First-principles data

FeGa2S4 (I-4) by r²SCAN → C11 59.8 GPa, C12 43.0 GPa, C13 38.6 GPa, C33 70.0 GPa, C44 40.1 GPa, C66 33.3 GPa
Y2MgF8 (#12) by r²SCAN → C11 206 GPa, C12 25.5 GPa, C13 83.0 GPa, C22 223 GPa, C23 55.1 GPa, C33 122 GPa
RbLaF4 (#62) by r²SCAN → C44 19.7 GPa, C55 28.1 GPa, C66 28.8 GPa
La4Pd3Ag (#25) by r²SCAN → C44 23.1 GPa, C55 11.2 GPa, C66 18.7 GPa
Lu11Y5O24 (#1) by r²SCAN → C45 9.4 GPa, C46 0.0 GPa, C56 -0.2 GPa
La2YGa4 (#71) by r²SCAN → C11 132 GPa, C12 23.6 GPa, C13 28.7 GPa, C22 91.3 GPa, C23 36.5 GPa, C33 114 GPa
Sr5In4Ga (#123) by r²SCAN → C11 45.0 GPa, C12 23.8 GPa, C13 25.2 GPa, C33 43.9 GPa, C44 32.2 GPa, C66 31.8 GPa
Na3MgMn2O6 (P1) by r²SCAN+U → C45 0.7 GPa, C46 0.6 GPa, C56 0.9 GPa